First-principles data

r²SCAN + T-matrix and Boltzmann transport run on ZnSe, nitrogen incorporated on the selenium sublattice, 1×10²⁰ cm⁻³ of defects in the -1 charge state, neglecting phonon-carrier scattering (remark: this method missed its lab check on dopants that give free carriers; the defect's scattering is probably a little low) finished: average phonon-defect scattering rate at 0.5 THz due to force-constant changes only = 0.014 ns⁻¹, average phonon-defect scattering rate at 1 THz due to force-constant changes only = 0.45 ns⁻¹, average phonon-defect scattering rate at 1.5 THz due to force-constant changes only = 4.7 ns⁻¹, average phonon-defect scattering rate at 2 THz due to force-constant changes only = 29 ns⁻¹, average phonon-defect scattering rate at 3 THz due to force-constant changes only = 100 ns⁻¹
PBEsol (partly with r²SCAN force constants) + T-matrix and Boltzmann transport run on alpha-Ga2O3 (space group R-3c, #167), manganese incorporated on the gallium sublattice, q = +1, S = 3/2, without phonon–carrier scattering, n_def = 1×10²⁰ cm⁻³ (remark: the same calculation in r2SCAN missed its lab check on dopants that give free carriers; the defect's scattering is probably a little low; leaves out scattering by the defect's spin or reorientation) finished: average phonon-defect scattering rate at 1.5 THz due to force-constant changes only = 0.33 ns⁻¹, average phonon-defect scattering rate at 2 THz due to force-constant changes only = 1.3 ns⁻¹, average phonon-defect scattering rate at 3 THz due to force-constant changes only = 13 ns⁻¹, average phonon-defect scattering rate at 4 THz due to force-constant changes only = 35 ns⁻¹, average phonon-defect scattering rate at 6 THz due to force-constant changes only = 29 ns⁻¹, average phonon-defect scattering rate at 8 THz due to force-constant changes only = 58 ns⁻¹
HSE06 (partly with r²SCAN force constants) + T-matrix and Boltzmann transport run on 4H-SiC (space group P63mc), W on C's site, 4H polytype, hexagonal (h) C site, charge +2, W relaxed off the site, like an interstitial beside a vacancy, no free-carrier scattering, 1e20 defects/cm³ (remark: the same calculation in r2SCAN missed its lab check on dopants that give free carriers; the defect's scattering is probably a little low; from a small supercell, whose images affect the defect strongly) finished: average phonon-defect scattering rate at 2 THz due to force-constant changes only = 0.85 ns⁻¹, average phonon-defect scattering rate at 3 THz due to force-constant changes only = 6.2 ns⁻¹, average phonon-defect scattering rate at 4 THz due to force-constant changes only = 66 ns⁻¹, average phonon-defect scattering rate at 6 THz due to force-constant changes only = 89 ns⁻¹, average phonon-defect scattering rate at 8 THz due to force-constant changes only = 190 ns⁻¹, average phonon-defect scattering rate at 12 THz due to force-constant changes only = 190 ns⁻¹
r²SCAN + T-matrix and Boltzmann transport run on ZnO, cerium incorporated on the zinc sublattice, 1×10²⁰ cm⁻³ of defects in the +2 charge state, neglecting phonon-carrier scattering (remark: this method missed its lab check on dopants that give free carriers; the defect's scattering is probably a little low; the longest shear waves are probably too slow) finished: average phonon-defect scattering rate at 0.5 THz due to force-constant changes only = 0.55 ns⁻¹, average phonon-defect scattering rate at 1 THz due to force-constant changes only = 6.2 ns⁻¹